Computed values

compound, method, remark, result
InOBr on InSe, r2SCAN+rVV10, -, E_b 10.1 meV/Å^2; d_int 3.45 angstrom; dipole-induced potential step at the interface -0.00949 eV
vertical WSe2/PtS2 heterostructure of monolayers, r2SCAN+rVV10, -, E_b 16.0 meV/Å^2; d_int 3.48 angstrom; dipole-induced potential step at the interface -0.0691 eV
vertical PtS2/MoS2 heterostructure of monolayers, r2SCAN+rVV10, -, E_b 16.1 meV/Å^2; d_int 3.40 angstrom; dipole-induced potential step at the interface 0.0116 eV
vertical BN/HfS3 heterostructure of monolayers, r2SCAN+rVV10, -, E_b 16.4 meV/Å^2; d_int 3.40 angstrom; dipole-induced potential step at the interface -0.0832 eV
MgBr2 on MoTeSe, r2SCAN+rVV10, -, E_b 12.1 meV/Å^2; d_int 3.55 angstrom; dipole-induced potential step at the interface -0.108 eV
vertical LaOCl/PtO2 heterostructure of monolayers, r2SCAN+rVV10, -, E_b 13.0 meV/Å^2; d_int 2.94 angstrom; dipole-induced potential step at the interface -0.0910 eV
vertical GeSe/WS2 heterostructure of monolayers, r2SCAN+rVV10, -, E_b 19.3 meV/Å^2; d_int 3.30 angstrom; dipole-induced potential step at the interface -0.00437 eV
vertical GeBi2Te4/CdI2 heterostructure of monolayers, r2SCAN+rVV10, -, E_b 11.2 meV/Å^2; d_int 3.77 angstrom; dipole-induced potential step at the interface 0.0696 eV
BiITe on PbFI, r2SCAN+rVV10, -, E_b 10.2 meV/Å^2; d_int 3.81 angstrom; dipole-induced potential step at the interface 0.0683 eV
vertical arsenene/GeH heterostructure of monolayers, r2SCAN+rVV10, -, E_b 7.97 meV/Å^2; d_int 2.76 angstrom; dipole-induced potential step at the interface 0.0164 eV
vertical BiOCl/PtTe2 heterostructure of monolayers, r2SCAN+rVV10, "unreliable, as it has next to no gap", E_b 12.4 meV/Å^2; d_int 3.54 angstrom; dipole-induced potential step at the interface -0.0258 eV
vertical LaOCl/InSe heterostructure of monolayers, r2SCAN+rVV10, -, E_b 10.5 meV/Å^2; d_int 3.37 angstrom; dipole-induced potential step at the interface -0.0659 eV
vertical Sb2Te2Se/MoTeS heterostructure of monolayers, r2SCAN+rVV10, -, E_b 16.6 meV/Å^2; d_int 3.47 angstrom; dipole-induced potential step at the interface -0.171 eV
vertical SnS/Mo0.5W0.5S2 heterostructure of monolayers, r2SCAN+rVV10, -, E_b 19.3 meV/Å^2; d_int 3.33 angstrom; dipole-induced potential step at the interface -0.118 eV
vertical AlOCl/Mo0.75W0.25Se2 heterostructure of monolayers, r2SCAN+rVV10, -, E_b 12.8 meV/Å^2; d_int 3.48 angstrom; dipole-induced potential step at the interface -0.105 eV
vertical BN/PtSeS heterostructure of monolayers, r2SCAN+rVV10, -, E_b 15.9 meV/Å^2; d_int 3.36 angstrom; dipole-induced potential step at the interface -0.219 eV
vertical YOBr/In2Se3-tet heterostructure of monolayers, r2SCAN+rVV10, -, E_b 10.7 meV/Å^2; d_int 3.51 angstrom; dipole-induced potential step at the interface -0.0614 eV
vertical HfSe2/PtTe2 heterostructure of monolayers, r2SCAN+rVV10, "unreliable, as it has next to no gap", E_b 14.5 meV/Å^2; d_int 3.58 angstrom; dipole-induced potential step at the interface 0.148 eV
Sb2Te3 on MoTeS, r2SCAN+rVV10, -, E_b 16.3 meV/Å^2; d_int 3.45 angstrom; dipole-induced potential step at the interface -0.150 eV
vertical GaGeTe/WTe2 heterostructure of monolayers, r2SCAN+rVV10, -, E_b 14.7 meV/Å^2; d_int 3.92 angstrom; dipole-induced potential step at the interface 0.00891 eV
vertical MoTe2/MgPSe3 heterostructure of monolayers, r2SCAN+rVV10, -, E_b 14.2 meV/Å^2; d_int 3.79 angstrom; dipole-induced potential step at the interface 0.0515 eV
vertical GeH/GaTe heterostructure of monolayers, r2SCAN+rVV10, -, E_b 8.07 meV/Å^2; d_int 2.85 angstrom; dipole-induced potential step at the interface 0.0224 eV
MoTe2 on Sb2Te3, r2SCAN+rVV10, -, E_b 16.4 meV/Å^2; d_int 3.68 angstrom; dipole-induced potential step at the interface -0.0260 eV
CH on MoSi2N4, r2SCAN+rVV10, -, E_b 16.9 meV/Å^2; d_int 2.68 angstrom; dipole-induced potential step at the interface 0.0743 eV
HfSe3 on MoS2, r2SCAN+rVV10, -, E_b 17.3 meV/Å^2; d_int 3.48 angstrom; dipole-induced potential step at the interface -0.0986 eV
vertical LaOCl/SnS2 heterostructure of monolayers, r2SCAN+rVV10, -, E_b 11.1 meV/Å^2; d_int 3.36 angstrom; dipole-induced potential step at the interface -0.0368 eV
vertical LaOBr/PtO2 heterostructure of monolayers, r2SCAN+rVV10, -, E_b 13.0 meV/Å^2; d_int 3.02 angstrom; dipole-induced potential step at the interface -0.114 eV
vertical GaSe/HgI2 heterostructure of monolayers, r2SCAN+rVV10, -, E_b 9.31 meV/Å^2; d_int 3.62 angstrom; dipole-induced potential step at the interface -0.0467 eV
vertical BiOBr/ZrSeS heterostructure of monolayers, r2SCAN+rVV10, -, E_b 11.8 meV/Å^2; d_int 3.42 angstrom; dipole-induced potential step at the interface -0.0594 eV
vertical Mg(OH)2/SnSe2 heterostructure of monolayers, r2SCAN+rVV10, "unreliable, as it has next to no gap", E_b 12.7 meV/Å^2; d_int 2.48 angstrom; dipole-induced potential step at the interface -0.511 eV
vertical Mg(OH)2/MgAl2S4 heterostructure of monolayers, r2SCAN+rVV10, -, E_b 12.3 meV/Å^2; d_int 2.49 angstrom
CaI2 on MoTe2, r2SCAN+rVV10, -, E_b 10.9 meV/Å^2; d_int 3.91 angstrom; dipole-induced potential step at the interface -0.0751 eV